Q: What does PW91 give for a (110) slab of bcc elemental iron (Im-3m) (thickness t = 4.0 Å)?
A: The surface energy per unit area is 2.44 J m⁻².
Measurements on Fe (Im-3m) find a mean surface energy of 2.1 J/m² (generally measured just below the melting point).

Q: What does rigid-ion Morse (force field) give for a (001) slab of Ge1 O4 Sn1 (P2/c) (thickness t = 10.1 Å)?
A: The surface energy per unit area is 2.00 J m⁻².

Q: What does WC give for a (111) slab of L12-ordered Au3Cu (thickness t = 6.9 Å) (remark: doubtful: it includes the strain energy of another functional's geometry)?
A: The surface energy per unit area is 1.11 J m⁻².

Task: estimate the DFT (PBEsol) result for a (100) slab of Ni6 Se2 Si1 (I4mm) (thickness t = 3.5 Å).
Answer: surface energy per unit area 1.48 J m⁻²

Q: What does DFT (PBE) give for a (11-20) slab of Cd1 Mg2 O4 Zn1 (P3m1) (thickness t = 6.7 Å)?
A: The surface energy per unit area is 0.93 J m⁻².

Q: What does DFT (PBE) give for the (10-10) surface of hexagonal FeTe (P63/mmc) (3.6 Å film)?
A: The surface energy per unit area is 0.54 J m⁻².

Q: What does DFT (PBEsol) give for a (110) slab of zinc blende cadmium(II) sulfide (F-43m) (thickness t = 8.4 Å) (remark: doubtful: it includes the strain energy of another functional's geometry)?
A: The surface energy per unit area is 0.42 J m⁻².

Task: estimate the DFT (PBEsol) result for the (110) surface of CaB6 (Pm-3m) (5.9 Å film) (remark: doubtful: it includes the strain energy of another functional's geometry).
Answer: surface energy per unit area 3.03 J m⁻²

Task: estimate the DFT-LDA result for the (311) surface of Ni (Fm-3m) (14.5 Å film).
Answer: surface energy per unit area 2.95 J m⁻²
In the lab, Ni (Fm-3m) shows a mean surface energy of 2.28 J/m².

Q: What does PBE+D3 give for a (010) slab of Al3 As1 P2 (Imm2) (thickness t = 17.6 Å) (remark: doubtful: it includes the strain energy of another functional's geometry)?
A: The surface energy per unit area is 1.13 J m⁻².

Q: What does DFT (PBEsol) give for a (010) slab of titanium monosilicide (Cmmm) (thickness t = 12.4 Å)?
A: The surface energy per unit area is 1.36 J m⁻².

Q: What does WC give for a (100) slab of rutile titania (P42/mnm) (thickness t = 7.0 Å)?
A: The surface energy per unit area is 0.99 J m⁻².
In experiments on TiO2 (rutile, P42/mnm), the mean surface energy is 2.2 J/m² (anhydrous surface).